r2SCAN+rVV10 gives the ligand transfer O* + NbCl5 → O-NbCl4* + Cl*, which hands Cl to a top Zn atom (originally bonded to 3 O) on bare (10-10) surface of wurtzite ZnO (periodic surface cell, 1.34 nm² in area) a Cl-Zn distance at the transition state (a bond that the reaction forms) of 2.22 Å, a Nb-O distance at the transition state (a bond that the reaction forms) of 1.84 Å, a Nb-Cl distance at the transition state (a bond that the reaction breaks) of 3.33 Å and a lower bound on the transition state's imaginary frequency of 84 cm-1.